- cubic BeCd3Se4 (P-43m, #215), substitutional Tl impurity at the Cd site (Tl(Cd)), site fraction 1/12: r2SCAN length of lattice vector a 5.914 Å, average nearest-neighbor distance at the 4-coordinate dopant site 2.841 Å, relative change in mean atomic volume 1.609 %
- hexagonal Zr10Ga3Bi3 (P-62m, #189), substitutional Ta impurity at the Zr site (Ta(Zr)) (next to 3 Bi, 3 Ga and 2 Zr), x_Ta = 5%: r2SCAN length of lattice vector a 8.382 Å, lattice parameter c 5.741 Å, average nearest-neighbor distance at the 8-coordinate dopant site 2.905 Å, relative change in mean atomic volume -0.893 %